(0001)-oriented β-Si₃N₄ capped with Cl and NH at respective areal densities of 6.0 and 6.0 per nm², etch step (*N)2(*NH)SiCl + HF(g) + H2O(g) → (*N)2SiClF + *NH2 + H2O(g) (HF breaking the Si-N back bond (to *NH), with H2O as the proton's relay), in-plane cell area of 1.50 nm² | HSE06-D3(BJ)//r²SCAN+rVV10 with a CCSD(T) cluster correction (remark: not checked against measurements) | combined adsorption energy E_ads of both molecules in the pre-reaction complex (negative if favourable): -0.60 eV
Si(110), with one H on each top Si atom, etch step (*Si)(*SiH)2SiH + H2O(g) + NH3(g) → (*Si)(*SiH)2Si(OH) + H2(g) + NH3(g) (H2O replacing H, with NH3 as the proton's relay), 1.25 nm² cell | HSE06-D3(BJ)//r²SCAN+rVV10 with a CCSD(T) cluster correction (remark: not checked against measurements) | combined adsorption energy E_ads of both molecules in the pre-reaction complex (negative if favourable): -0.51 eV | reaction energy from separated reactants to separated products: -0.54 eV | relative energy of the adsorbed product state (separated reactants = 0): -0.63 eV | total desorption energy of the two gaseous products: 0.09 eV
low-cristobalite SiO₂(101) with 4.9 NH₂ per square nanometre, etch step (*O)2Si(OH)2 + H2O(g) + H2O(g) → (*O)Si(OH)3 + *OH + H2O(g) (H2O breaking the Si-O back bond, with a second H2O as the proton's relay; once the site has reacted with 1 H2O), in-plane cell area of 1.63 nm² | HSE06-D3(BJ)//r²SCAN+rVV10 with a CCSD(T) cluster correction (remark: not checked against measurements; the surface is metastable, as it has a lower form) | combined adsorption energy E_ads of both molecules in the pre-reaction complex (negative if favourable): -1.02 eV | reaction energy from separated reactants to separated products: 0.17 eV | relative energy of the adsorbed product state (separated reactants = 0): -0.51 eV
germanium (100)-(2×1) surface whose dimers each carry one OH and one H, with OH always on the same side of the row, etch step (*Ge)2(*GeH)Ge(OH) + HF(g) + H2O(g) → (*Ge)2GeF(OH) + *GeH2 + H2O(g) (HF breaking the Ge-Ge dimer bond, with H2O as the proton's relay), at the Ge coordinated before reaction to one O (1.80 Å) and three Ge (2.44, 2.45, 2.51 Å), the 2.51 Å bond breaking, 1.28 nm² cell | r²SCAN+rVV10 (remark: not checked against measurements) | combined adsorption energy E_ads of both molecules in the pre-reaction complex (negative if favourable): -1.62 eV | reaction energy from separated reactants to separated products: -0.59 eV | relative energy of the adsorbed product state (separated reactants = 0): -1.19 eV | E_des of the gaseous product: 0.60 eV